DFT results

According to LAK ΔSCF on r2SCAN geometries, an O atom (neighbours Ga at 1.90 Å (which has 4 O), Ga at 1.91 Å (4 O), Zn at 2.11 Å (5 O), In at 2.27 Å (5 O)) in amorphous InGaZnO4 (cooled at 270 K/ps) (defect-free, quenched sample 7) (remark: not checked against measurements; a learned potential made the glass) has a ΔBE(O 1s) relative to the O mean in the defect-free film of 0.44 eV.